compound & symmetry & theory & DOS within ~0.2 eV of E$_F$ [states/eV per atom] & mean Fermi velocity ⟨v$_F$⟩ [10⁵ m/s] \\
\hline
RuB & P-6m2 & PBEsol & 0.269 & 6.717 \\